Simulation summary

* Zr4GeC2As (space group P-6m2): r2SCAN+D3(BJ) computed band gap 0.00 eV
* IrZr2P(0 0 1) surface (space group P21/m), slab thickness = 21.2 Å: hybrid DFT (HSE06) computed band gap 0.00 eV
* HgPb5Te6(0 1 0) surface (space group C2/m), slab thickness = 20.3 Å: DFT (PBEsol) (remark: doubtful: the gap is so narrow that the bands may be crossed or inverted) computed band gap 0.13 eV
* Ta2ScYO8 (space group C2): DFT (PBEsol) computed band gap 3.75 eV